Computed values

Cu2SnS3 (space group Immm, no. 71) / hybrid DFT (HSE06) (remark: doubtful: it includes the strain energy of another functional's geometry) / E_form: -0.2 eV atom⁻¹; vs experimental value: Cu2SnS3 (phase not stated): formation enthalpy -263.79 kJ/mol (298 K, from measured reaction enthalpy plus reference data)
Y4Ir3Au (space group P4/mmm, no. 123), pressurized to 6 GPa / r2SCAN-L (remark: doubtful) / density of states N(E) averaged over approximately E_F ± 0.2 eV: 0.420 states/eV per atom